Computed values

formula	system	theory	remark	thermochemical threshold Eth(0 K) [eV]
gas-phase ion-pair formation e⁻ + GaH2(NEtMe) → GaH2⁻ + NEtMe⁺ (rearranged) + e⁻	-	PBE0-D3(BJ)//ωB97X-D3(BJ)	not checked against measurements	7.41
gas-phase ion-pair formation e⁻ + TiF4(thf) → TiF3(thf)⁺ + F⁻ + e⁻	thf: tetrahydrofuran	ωB97M-V//ωB97X-D3(BJ)	not checked against measurements	8.74
gas-phase dissociative electron attachment e⁻ + InMeEt → InEt⁻ + CH3	-	ωB97M-V//ωB97X-D3(BJ)	not checked against measurements	1.01
gas-phase dissociative electron attachment e⁻ + SiMe3(CH2Ph) → SiMe2(CH2Ph)⁻ + CH3	-	PBE0-D3(BJ)//ωB97X-D3(BJ)	not checked against measurements	2.75
gas-phase dissociative ionization e⁻ + Mo(iPrCp)H2 → MoH2⁺ (rearranged) + iPrCp + 2 e⁻	-	r²SCAN-D4//ωB97X-D3(BJ)	not checked against measurements	10.54
gas-phase dissociative electron attachment e⁻ + Ta(NEt2) → Ta⁻ + NEt2	-	PBE0-D3(BJ)//ωB97X-D3(BJ)	not checked against measurements; an atom's spin-orbit lowering may be too small	3.38
gas-phase dissociative electron attachment e⁻ + Ti(OMe)2 → Ti(OMe) + OCH3⁻	-	B2GP-PLYP-D3(BJ)//ωB97X-D3(BJ)	not checked against measurements; a ground state's spin is unsure	3.63
gas-phase dissociative electron attachment e⁻ + Et2O → CH3CH2OCH2⁻ + CH3	parent molecule: diethyl ether	ωB97M-V//ωB97X-D3(BJ)	not checked against measurements	3.77
O⁻ + MoOBr₂⁺ ion-pair channel of gas-phase MoO₂Br₂ under electron impact	-	CCSD(T)//ωB97X-D3(BJ)	not checked against measurements; some of this molecule's thresholds have a large triples correction	13.70
the gas-phase dissociative electron attachment e⁻ + ZnEt(OSiH3) → Zn(OSiH3)⁻ + C2H5	-	PBE0-D3(BJ)//ωB97X-D3(BJ)	not checked against measurements	0.85
gas-phase ion-pair formation e⁻ + Ti(OtBu)3 → Ti(OtBu)2⁺ + OtBu⁻ + e⁻	-	r²SCAN-D4//ωB97X-D3(BJ)	not checked against measurements	8.97
Br-loss channel forming WOBr₂⁻ in DEA to gaseous WOBr₃	-	ωB97M-V//ωB97X-D3(BJ)	not checked against measurements	0.98